First-principles data

r2SCAN meta-GGA run on TiSn2 (I4/mmm) finished: DOS near EF (about ±0.2 eV) = 1.006 states/eV per atom, average Fermi velocity = 4.312 10⁵ m/s, unscreened plasma energy averaged over polarisation directions = 5.386 eV, basal-plane Drude plasma energy ħω_p = 5.513 eV, Drude plasma energy ħω_p along the c axis = 5.122 eV, (ρλ)_avg over directions = 9.306 10⁻¹⁶ Ω m²
r2SCAN+rVV10 run on YNi₄Ga (Cmmm, #65) finished: DOS near EF (about ±0.2 eV) = 0.534 states/eV per atom